formula; symmetry; system; method; remark; result
CaPt4Si2 (calcium platinum silicide); No. 136; neutral platinum-on-silicon antisite, 28-atom cell; GGA-PBEsol; -; near-Fermi-level density of states (DOS, window half-width ≈ 0.4 eV) 0.419 states/eV per atom
MnFeAl2; -; (110) film, about 8 Å thick, with Ru for the outermost Fe; BEEF-vdW; -; net spin moment 0.9 μB per atom
antiperovskite Sc3InN; Pm-3m; Li substituting for In, 1 in 8; HSE; -; near-Fermi-level density of states (DOS, window half-width ≈ 0.4 eV) 0.355 states/eV per atom
Ti2WB2; P4/mbm; -; GGA-PBEsol; -; "near-Fermi-level density of states (DOS, window half-width ≈ 0.2 eV) 0.462 states/eV per atom; polycrystalline shear modulus in the Voigt-Reuss-Hill approximation 178.2 GPa; Hill-averaged Young's modulus 430.4 GPa; C11 506.4 GPa; C12 128.3 GPa; C13 130.6 GPa"
CsYbI3 (cesium ytterbium iodide); No. 62; (001) facet, 16.6 Å film; GGA-PBEsol; -; "average nearest-neighbour interatomic distance 3.173 Å; film thickness (nucleus to nucleus) 15.88 Å; min. internuclear distance 2.944 Å"
HfZr3NbN5 (hafnium zirconium niobium nitride); No. 107; neutral hafnium-on-zirconium antisite (site 2 of 3), 50-atom cell; r2SCAN+SOC; doubtful; near-Fermi-level density of states (DOS, window half-width ≈ 0.4 eV) 0.341 states/eV per atom
BNbO4; No. 216; oxygen-site phosphorus, 1 in 16; TASK; -; "total magnetization of the cell 0.997 μB; maximum spin magnetic moment on a single atom 0.388 μB"
Zn3MgS3Se(11-20) surface; No. 156; 5.8 Å film; r²SCAN; -; calculated band gap E_g 3.1 eV
VCrMnSi (vanadium chromium manganese silicide); No. 216; -; PET-OMat-S (machine-learned potential); -; bulk modulus 194 GPa
SrCaAu2Zn2; P-3m1; (11-20) surface, 6.8 Å film; HSE; doubtful; near-Fermi-level density of states (DOS, window half-width ≈ 0.2 eV) 0.515 states/eV per atom
RbGeSbBr6; No. 149; neutral native rubidium interstitial, 27-atom cell; DD-RSH-CAM; doubtful: the cell's symmetry or starting geometry may have kept it from a lower structure; "calculated widest DOS gap near the Fermi level E_F 2.232 eV; calculated energy gap between occupied and unoccupied states 2.232 eV; maximum spin magnetic moment on a single atom 0.554 μB"
neptunium monotelluride(110) surface; No. 221; 10.4 Å film; r²SCAN; -; "near-Fermi-level density of states (DOS, window half-width ≈ 0.2 eV) 0.548 states/eV per atom; spin polarization ratio near the Fermi energy 68.45 %; maximum spin magnetic moment on a single atom 4.458 μB"
Ba-Pt-Bi compound BaPtBi; No. 187; neutral hydrogen interstitial defect, 24-atom cell; r²SCAN; -; near-Fermi-level density of states (DOS, window half-width ≈ 0.4 eV) 0.592 states/eV per atom
Mg2Sc6N (magnesium scandium nitride); No. 225; -; r²SCAN; -; unit cell dimension a 9.136 Å
GdInO3; Pnma; neutral In-on-Gd antisite, 40-atom cell; GGA-PBEsol; -; "calculated widest DOS gap near the Fermi level E_F 2.161 eV; calculated energy gap between occupied and unoccupied states 2.161 eV"
Ti-Mn-Rh compound Ti5MnRh4; No. 123; -; GGA-PBEsol; -; volume per atom 14 Å3/atom